Calculated properties

Within BEEF-vdW, L12 Cu3Al [Pm-3m] is found to have a density of states within about 0.4 eV of the Fermi level of 0.305 states/eV per atom. Measurements on GaAs (F-43m) find a band gap of 1.43 eV (bulk). WZ gallium(III) arsenide was studied in HSE06 hybrid DFT, where its computed band gap equals 1.35 eV. Within OFR2, SbTe₅ [P2/m] is found to have an energy of formation of -0.01 eV per atom. Within r2SCANh+SOC, Ca₄P₂ClI [R3̄m] is found to have a volume of 27.6 Å³ per atom. Within DFT (PBEsol), KNa₂Au₃P₂ [R3̄m] (+3% shear strain between [1-100] and [0001]) is found to have a computed band gap of 0.19 eV. Mg2Cd4ZnS7 [R3m] was studied in DFT (PBEsol), where its elastic constant C13 equals 43.23 GPa, its elastic constant C33 equals 102.1 GPa, its elastic constant C44 equals 16.10 GPa, its Poisson's ratio (Hill average) equals 0.361, its longitudinal speed of sound in a polycrystal equals 4.647 km/s and its transverse speed of sound in a polycrystal equals 2.168 km/s. ordered Sc₀.₇₅In₀.₂₅N [Pmmm] was studied in PET-OMat-S+D3(BJ) (machine-learned potential) (remark: without LO-TO splitting), where its top optical phonon equals 595 cm⁻¹. TaIn₂F₈ [C2/m] was studied in r2SCAN+rVV10 (remark: doubtful: two programs disagree under rVV10), where its lattice constant c equals 4.977 Å and its β of the conventional cell equals 98.47 °.